Simulation summary

| Compound | Symmetry | System | Method | Remark | Result |
|---|---|---|---|---|---|
| OH-terminated amorphous HfO$_{2}$ (6.7 OH nm⁻²) | - | band of the bend of OH bonded to two Hf (the 3rd highest in wavenumber of 4 such; one mode per cell) at the reacting site before the step O-H* + HfCl4 → O-HfCl3* + HCl, 1.2 nm² cell | rev-vdW-DF2 | such values missed their lab check in r2SCAN+rVV10; one small patch, and a learned potential made the glass | ω$_{harm}$ 740 1/cm |
| wurtzite GaN | P6$_{3}$mc | iron at the gallium position complexed with a beryllium interstitial (Fe$_{\mathrm{Ga}}$–Be$_{\mathrm{i}}$), charge +1, Cs symmetry, local vibrational mode: the 2nd highest of 7 | HSE06 at r2SCAN's lattice | may lie within the host's longitudinal optical band | harmonic vibrational wavenumber 788 1/cm |
| α-cristobalite SiO$_{2}$(101) surface with 4.9 single silanol groups per nm² | - | band of the antisymmetric deformation of CH3 bonded to Al (6 modes per cell) at the reacting site after the step O-SiMe3* + [AlMe2(OiPr)]2 → O-Al2Me3(OiPr)2* + SiMe4 (earlier: SiMe3(NMe2) binds at O-H and loses NMe2 as HNMe2), 1.6 nm² cell | PBEsol | such values missed their lab check in r2SCAN+rVV10; the product may have lower forms | ω$_{harm}$ (intensity-weighted mean) 1385 1/cm |
| Ge(100)-(2×1) with 0.5 ML OH and 0.5 ML H (one of each on every dimer, OH all on one side of the row) | - | band of the Hf-N stretch of N bonded to two C and Hf (mixed with the rock of CH3 bonded to N; symmetric N-C stretch of CH3 bonded to N; 2 modes per cell) at the reacting site after the step O-H* + Hf(NMe2)4 → O-Hf(NMe2)3* + HNMe2, 1.3 nm² cell | PBEsol | another conformer than in r2SCAN+rVV10; the product may have lower forms | ω$_{harm}$ (intensity-weighted mean) 499 1/cm |
| wurtzite ZnO | P63mc | Al on Zn's site next to Cu on Zn's site, charge +1, Cs symmetry, local vibrational mode: the 3rd highest of 7, mainly a stretch of O-Al | PBEsol at r2SCAN's lattice | its lab check passed, but had no case like this | harmonic vibrational wavenumber 662 1/cm |
| pristine Mo(110) slab | - | gain peak (mostly the antisymmetric C-H stretch of CH3 bonded to C; the higher in wavenumber of 2 such) in the infrared difference spectrum (after less before, reacting groups only, field normal to the surface, 20 cm-1 line width) of the step Ru(dmbd)(CO)3 → Ru(dmbd)(CO)2* + CO* (dmbd = 2,3-dimethylbutadiene), 1.1 nm² cell | r2SCAN+rVV10 | such values missed their lab check in r2SCAN+rVV10; the product may have lower forms | ω$_{harm}$ 3081 1/cm |
| OH-terminated amorphous InGaZnO$_{4}$ (6.9 OH nm⁻²) | - | gain peak (mostly the rock of CH3 bonded to C) in the infrared difference spectrum (after less before, reacting groups only, field normal to the surface, 20 cm-1 line width) of the step O-H* + Si(OEt)4 → O-Si(OEt)3* + EtOH, 1.2 nm² cell | r2SCAN+rVV10 | such values missed their lab check in r2SCAN+rVV10; one small patch, and a learned potential made the glass; the product may have lower forms | ω$_{harm}$ 1185 1/cm |
| HfZrO4 | Pc | C on O's site next to Y on Zr's site, polar orthorhombic phase, Hf and Zr in alternate (001) planes, charge +1, at a 3-fold site of O, C1 symmetry, local vibrational mode: the only one | PBEsol at r2SCAN's lattice | its lab check passed, but had no case like this | harmonic vibrational wavenumber 910 1/cm |
| otherwise hydrogen-covered silicon (111) face | - | band of the symmetric Ge-H stretch of GeH3 bonded to Si (2 modes per cell) at the reacting site after the step Ge2H6(g) → GeH3* + GeH3* (at two neighbouring top atoms (bare Si and bare Si)), 1.2 nm² cell | rev-vdW-DF2 | the product may have lower forms | ω$_{harm}$ (intensity-weighted mean) 2043 1/cm |
| monoclinic ZrO$_{2}$ | - | nitrogen at the oxygen position complexed with yttrium at the zirconium position (NO–YZr), charge +4, at a 3-fold site of O, C1 symmetry, local vibrational mode: the 3rd highest of 3 | r²SCAN | its lab check passed, but had no case like this; the structure may be metastable in r2SCAN | harmonic vibrational wavenumber 902 1/cm; localised-mode wavenumber in the harmonic approximation for ¹⁵N rather than ¹⁴N on the defect's N site 897 1/cm |
| hydroxylated MgO(111), bridging OH density 13.1/nm² | - | band of the bend of OH bonded to three Mg (the highest in wavenumber of 4 such; one mode per cell) at the reacting site after the step O-H* + Hf(NMe2)4 → O-Hf(NMe2)3* + HNMe2, 0.9 nm² cell | rev-vdW-DF2 | such values missed their lab check in r2SCAN+rVV10; the product may have lower forms | ω$_{harm}$ 887 1/cm |
| Ru(0001) with a (2×2) O adlayer at quarter-monolayer coverage in hcp hollows | - | band of the antisymmetric deformation of CH3 bonded to Pt (4 modes per cell) at the reacting site after the step Pt(MeCp)Me3 → Pt(MeCp)Me2* + Me*, 1.0 nm² cell | PBEsol | such values missed their lab check in r2SCAN+rVV10; the product may have lower forms | ω$_{harm}$ (intensity-weighted mean) 1375 1/cm |